{"formula": "4H-SiC (P63mc) with Ge on 1.56% of the C sites (7.6×10²⁰ cm⁻³)", "case": "periodic array of neutral dopants, site beside 4 Si (quasi-cubic), at the undoped r2SCAN lattice, site symmetry 3m, no spin-orbit coupling", "xc": "LAK on r2SCAN geometries", "remark": "not checked against measurements; another form is close in energy, and other methods may prefer it; the valence band edge is ill-defined", "calculated mean energy of the Ge p level in the gap (above the valence band edge) [eV]": 0.020, "calculated bottom of the Ge p level in the gap (above the valence band edge) [eV]": -0.08, "calculated top of the Ge p level in the gap (above the valence band edge) [eV]": 0.20, "filling of the Ge p level in the gap [%]": 100, "share on Ge of the Ge p level in the gap [%]": 27}